Simulation summary

elpasolite K2NaCrF6, (110) facet, 8.8 Å thick by HSE06 => largest spin moment on one atom 2.573 μB
Zr3GeO8 in I-42m, Re substituting for Zr (4-fold site), 16.7% Re by DD-r2SCANH (remark: doubtful: differences from other cells or methods may come from unequal k-meshes, smearings or other settings) => largest spin moment on one atom 1.743 μB
GdCuO2 in R-3m by HLE16 => largest spin moment on one atom 6.610 μB
Mg2MnCl6, atomically thin sheet by LDA => largest spin moment on one atom 4.300 μB
Sr4TiCoO8 in Cmmm by SOGGA => largest spin moment on one atom 0.701 μB
NdSF in P4/nmm by r²SCAN => largest spin moment on one atom 2.711 μB
K2NaCrH6 in Fm-3m by WC => largest spin moment on one atom 2.891 μB
Li3CeSb2 in P-3m1, (10-10) facet, 11.8 Å thick by PBEsol+SOC => largest spin moment on one atom 0.882 μB, largest orbital moment on one atom, in size 0.811 μB
TaTi2O6 in P4_2/mnm, (001) facet, 8.9 Å thick by r2SCAN+D3(BJ)-ATM => largest spin moment on one atom 0.486 μB
La2MoO5 in I4/m by TASK => largest spin moment on one atom 0.617 μB
Mg3CdSn2O8 in C2/m, substitutional Nb on the Sn site (Nb_Sn), substituted fraction x = 1/4 by HSE06 (remark: doubtful: differences from other cells or methods may come from unequal k-meshes, smearings or other settings) => largest spin moment on one atom 0.551 μB
FrMnBr3 in P6_3/mmc by r2SCAN+rVV10 (remark: not the ground state) => largest spin moment on one atom 4.589 μB